We ran r2SCAN on O migration by the interstitial mechanism in Mo3Si [Pm-3n] (at the highest saddle for diffusion in three dimensions, O next to 4 Mo and 1 Si) and found that its partial charge on oxygen from Bader analysis is -1.28 e and its O Bader volume is 8.2 Å³.
When an Al atom (in AlCl2; bonded to 2 Cl, and to 3 Rh of the surface) of the adsorbed product of the step AlCl3 → AlCl2* + Cl* on clean Rh(111) (coverage 1.01 per nm²) is calculated with r2SCAN ΔSCF on r2SCAN+rVV10 geometries (remark: its lab check passed, but had no case like this; its calibration, in a metal, may not carry over; the product may have lower forms), the binding energy Eb of the aluminum 2p3/2 level with respect to the Fermi energy after calibration to one experimental line is 73.02 eV.